Calculated properties

Compound  Space group  Case  Method  Result
Ag4Pt2GaSi  P-6m2  on the lattice of Mg4Pt2GaSi  HSE  DOS within ~0.2 eV of EF 0.374 states/eV per atom
Ti6Ga2C  Fm-3m  -  HSE  magnetic moment 0.32 μ_B/atom